* hydrogen loss from adsorbed CH3OH (CH3OH* → CH2OH* + H*) on the Ir(111) slab carrying 1.9 preadsorbed C5H4Me groups per nm², in-plane cell area 1.61 nm²: r²SCAN+rVV10//rev-vdW-DF2 (remark: not checked against measurements) reaction energy (each species adsorbed separately) -0.29 eV
* the reaction SiH2I2* → SiHI2* + H* on Si-terminated NiSi2(111) precovered with 6.1 I per nm², 1.15 nm² cell: rev-vdW-DF2 (remark: not checked against measurements) reaction energy (each species adsorbed separately) 0.07 eV
* NH3* + F* -> NH2* + HF* on Al/Ru-terminated RuAl (110): rev-vdW-DF2 (remark: not checked against measurements) reaction energy (each species adsorbed separately) 1.04 eV
* reaction Ni(dmap)* + H* → Ni* + Hdmap* on Al-terminated Ni2Al3(10-11), Hdmap: 1-dimethylamino-2-propanol, dmap: 1-dimethylamino-2-propoxide: optB88-vdW//rev-vdW-DF2 (remark: this method puts whole depositions too far uphill) reaction energy (each species adsorbed separately) 2.03 eV
* reaction CH2C(C)CH* → CH2CC* + CH* on Al/Cu-terminated η2-CuAl(001) (axes b < c < a): RPBE//rev-vdW-DF2 (remark: not checked against measurements) reaction energy (each species adsorbed separately) -0.12 eV
* the reaction RhCp(CO)2* + O* → RhCp(CO)* + CO2* on Rh(100): rev-vdW-DF2 (remark: this method puts whole depositions too far uphill; an adsorbate's ring lies on the surface, and has nearly left its metal; a ligand is bound by another atom than usual) reaction energy (each species adsorbed separately) 0.29 eV
* Mo(PF3)3* → Mo(PF3)2* + PF3* on the Si-terminated (10-11) surface of hexagonal MoSi2: r²SCAN+rVV10//rev-vdW-DF2 (remark: this method puts whole depositions too far uphill) reaction energy (each species adsorbed separately) 0.33 eV
* AlFI* → AlI* + F* on D0₂₃-ZrAl3(110), Al-terminated: RPBE//rev-vdW-DF2 (remark: this method puts whole depositions too far uphill) reaction energy (each species adsorbed separately) 0.21 eV
* the reaction cyclo[CH(CH3)CH2CH2CH2CH2]* → cyclo[C(CH3)CH2CH2CH2CH2]* + H* on Hf/N-terminated HfN(100): rev-vdW-DF2 (remark: not checked against measurements) reaction energy (each species adsorbed separately) -0.16 eV
* GeSe (amorphous), reaction Ge-Ge + H2 → Ge-H + H-Ge of one molecule with one Ge-Ge bond, at one 2.5 Å bond picked for a low product, with the attacked Ge bonded to 3 Se and 1 Ge, and the leaving Ge to 4 Ge at angles of 82°, 107° and 112° to the bond: r²SCAN on r²SCAN+rVV10 geometries (remark: the same calculation in r2SCAN+rVV10 missed its lab check on reaction energies; a learned potential made the glass) reaction energy (from the free gas and the empty glass, negative if favourable) 0.30 eV
* hydrogen loss from adsorbed N2H4 (N2H4* → NH2NH* + H*) on the Ru(0001) slab carrying 1.9 preadsorbed C5H4Me groups per nm², in-plane cell area 1.59 nm²: r²SCAN+rVV10//rev-vdW-DF2 (remark: not checked against measurements) reaction energy (each species adsorbed separately) -1.12 eV
* *CH3NHCH2CH2N(CH3)CH3 → *CH3N(CH3)CH2CH2NCH3 + *H on NiAl(100) (Al-terminated): RPBE//rev-vdW-DF2 (remark: not checked against measurements) reaction energy (each species adsorbed separately) -0.57 eV